Simulation summary

At the r2SCAN+rVV10 level, an S vacancy near the interface of amorphous HfO2 on monolayer MoS2 (1.5 Å into the monolayer MoS2 from interface 2, at a site bonded to 3 Mo) (remark: one site in one model; a broken-symmetry spin state; the same calculation in HSE06 missed its lab check) shows a CTL (0/-1) referenced to the VBM of single-layer MoS2 of 1.31 eV.